Simulation summary

1. tetragonal HgSiN₂ (space group I4̄2d, no. 122): r²SCAN incompressibility 189 GPa
2. cubic HfRhCuAl (space group F4̄3m, no. 216): r²SCAN formation energy per atom -0.7 eV atom⁻¹